crystal  space group  system  theory  remark  result
orthorhombic ZrNb₃In₁₀ intermetallic  Amm2  -  DFT-r2SCAN  -  mass per unit volume 8.13 g cm⁻³; energy above the lowest-energy combination of other phases 2 meV atom⁻¹; cohesive energy Ec 3.69 eV per atom; density of states at the Fermi energy 0.52 per eV per atom
trigonal H₆Si₄O₅  P321  -  r2SCAN+D4  -  theoretical bandgap energy 5.6 eV
monoclinic LaTiSbO₆  P2/m  -  DFT-r2SCAN  -  mass per unit volume 5.45 g cm⁻³; cohesive energy Ec 5.97 eV per atom
Ga4Al2SbAs5  P3m1  -  the study of doping limits (r2SCAN+rVV10, against HSE06's band edges)  -  E_pin(p-type) − E_VBM -1.21 eV; n-type dopability limit below the conduction-band minimum (CBM) -0.32 eV
Ni5Cr2O8  Immm  elements: metals  r2SCAN+U  -  lowest formation energy of an AB + BA antisite defect pair -0.11 eV
AgNi2SbTe2  P63/mmc  -  DFT-r2SCAN  -  mass per unit volume 8.21 g cm⁻³; cohesive energy Ec 3.36 eV per atom; density of states at the Fermi energy 0.458 per eV per atom
ScSbSe3  R3m  (11-20) surface  r2SCAN+rVV10  -  surface formation energy 0.7 J m⁻²
stannite Cu₂HgSiTe₄ (101) surface  I4̄2m  -  r2SCAN+rVV10  -  surface formation energy 0.5 J m⁻²
cubic HfIrCuSn intermetallic  F4̄3m  -  DFT-r2SCAN  -  mass per unit volume 13.78 g cm⁻³; cohesive energy Ec 5.65 eV per atom
orthorhombic cobalt iron silicide Co₂FeSi  Cmcm  non-spin-polarized  DFT-r2SCAN  -  cell volume per atom 10 Å3/atom
monoclinic tin niobium oxide Sn₃Nb₄O₁₆  C2/m  -  DFT-HSE06  -  cell volume per atom 12 Å3/atom
cubic cadmium chromium iridium sulfide Cd₂Cr₃IrS₈ (100) surface  P4₃32  -  the study of adsorption in HSE06+D4 (starting from r2SCAN's structures)  -  HSE06-D4 Ead of H -0.39 eV
Ta5Al3C  P63/mcm  -  DFT-r2SCAN  -  Wulff shape elongation 1.06; flatness of the equilibrium crystal habit 1; fraction of the Wulff shape covered by the predominant {hkl} family 30 %; weighted surface energy of the Wulff shape 2.53 J m⁻²; ΔEf (5 nm particle) -0.112 eV per atom; Wadell sphericity of the Wulff polyhedron 0.97
Bi14O16(SO2)(SO4)4  C2  -  r2SCAN+rVV10  -  mass per unit volume 7.67 g cm⁻³; energy above the lowest-energy combination of other phases 41 meV atom⁻¹; cohesive energy Ec 4.24 eV per atom
MnPd5Hg2  C2/m  (001) surface  DFT-r2SCAN  on (001), next to Pd  r2SCAN activation energy for H₂S dissociation from the gas phase 0.01 eV; ΔE‡_diss(H₂S*, r²SCAN) 0.40 eV; TS energy for H₂S bond scission calculated with the r2SCAN meta-GGA 0.01 eV; EFS(H₂S dissociation, adjacent fragments, r²SCAN) -0.49 eV
MgIrO4  P21/c  -  DFT-r2SCAN  -  modulus of rigidity (G) 78 GPa; elastic modulus 204 GPa
trigonal In₂Ga₃O₆(AsO₄)  P3̄  -  r2SCAN+rVV10  -  mass per unit volume 6.11 g cm⁻³; energy above the lowest-energy combination of other phases 124 meV atom⁻¹; cohesive energy Ec 4.68 eV per atom
orthorhombic strontium lanthanum nickel sulfide SrLa₂NiS₂  Cmcm  -  DFT-r2SCAN  -  mass per unit volume 5.28 g cm⁻³; energy above the lowest-energy combination of other phases 62 meV atom⁻¹; cohesive energy Ec 5.03 eV per atom; density of states at the Fermi energy 0.56 per eV per atom
hexagonal vanadium nickel germanide VNi₅Ge₃  P6₃/mcm  -  DFT-r2SCAN  -  mass per unit volume 8.68 g cm⁻³; energy above the lowest-energy combination of other phases 34 meV atom⁻¹; cohesive energy Ec 4.67 eV per atom; density of states at the Fermi energy 0.49 per eV per atom
tetragonal copper magnesium indium telluride CuMg₂InTe₄  I4̄  -  DFT-HSE06  -  theoretical bandgap energy 1.9 eV
triclinic nickelous nitrate (011̄) surface  P1̄  -  r2SCAN+U+rVV10  -  IP 7.4 eV
In2W3O12  P213  -  DFT-r2SCAN  -  mass per unit volume 4.78 g cm⁻³; energy above the lowest-energy combination of other phases 13 meV atom⁻¹; cohesive energy Ec 5.86 eV per atom
Hf2NiRuSb2  I-42d  (101) surface, no spin  DFT-r2SCAN  may be polar  surface formation energy 1.9 J m⁻²
rhombohedral TaSeBr  R3m  -  vdW-DF-cx  -  theoretical bandgap energy 0.6 eV
hexagonal cadmium metaborate  P6₃  -  DFT-r2SCAN  -  magnetic moment per atom 0.0 μB/atom
rhombohedral nickel indium tin antimonide Ni₂InSn₂Sb  R3̄m  -  DFT-PBEsol  -  energy above the lowest-energy combination of other phases 37 meV atom⁻¹; density of states at the Fermi energy 0.43 per eV per atom
orthorhombic MgPt₃Sn₅ intermetallic  Imm2  (031) surface, slab: large  the study of adsorption in BEEF-vdW (on RPBE's structures)  -  standard deviation of the oxygen adsorption energy over the BEEF-vdW ensemble 0.57 eV; σ(E_ads) of CO from the BEEF-vdW ensemble 0.16 eV; BEEF-vdW error estimate for the adsorption energy of O relative to that of CO 0.70 eV
HfTiN  Pmn21  (010) surface  DFT-r2SCAN  -  E_vac − EF 3.3 eV
hexagonal Cs₃Al₂H₃F₆  P6₃/m  -  DFT-HSE06  -  theoretical bandgap energy 4.8 eV
YScCu2Zn2P4  P3m1  -  DFT-r2SCAN  -  theoretical bandgap energy 0.1 eV
orthorhombic scandium(III) chromate  Pbcn  -  r2SCAN+rVV10  -  mass per unit volume 2.72 g cm⁻³; energy above the lowest-energy combination of other phases -76 meV atom⁻¹; cohesive energy Ec 5.60 eV per atom
orthorhombic ordered ZnSn₀.₅Ge₀.₅N₂  Pmn2₁  -  r2SCAN+rVV10  -  formation energy per atom -0.3 eV per atom